| crystal | system | functional | remark | result |
|---|---|---|---|---|
| aminated m-HfO₂(001) slab carrying bridge-bonded NH₂ (3.8 nm⁻²) and bridge-bonded OH (3.8 nm⁻²) | reaction O-H* + Hf(NMe2)4 → O-Hf(NMe2)3* + HNMe2 (Hf(NMe2)4 = tetrakis(dimethylamido)hafnium), 1.06 nm² supercell | HSE06-D3(BJ)//r2SCAN+rVV10 | not checked against measurements; the slab has a lower form | reaction energy to the adsorbed products, relative to the separated reactants -1.53 eV; overall reaction energy, separated reactants to separated products -1.39 eV; annealed-surface reaction energy, separated reactants to separated products -2.19 eV; E_des of the gaseous product 0.14 eV |
| bare W(110) | reaction [C4H9S]* + WOCl4 → Cl* + [C4H9S]WOCl3 at a full inhibitor layer of butanethiol (bound by BuSH → C4H9S* + ½ H2; 6.1 per nm²), less one molecule per cell,, 1.48 nm² cell, gas at 10 Pa | transition-state theory on rev-vdW-DF2//r2SCAN+rVV10 | not checked against measurements; from a constrained structure, not a true saddle; the adsorbed precursor is ionized, so this holds only at about one per cell; the reference layer relaxed to a lower form; the top may be a constrained point on the way into the layer; with estimated vibrations | log10 of net reaction events per site per second at 250 °C, disregarding competing reactions -4.5; log10 of net reaction events per site per second at 400 °C, disregarding competing reactions -2.0; log10 of net reaction events per site per second at 550 °C, disregarding competing reactions -0.6 |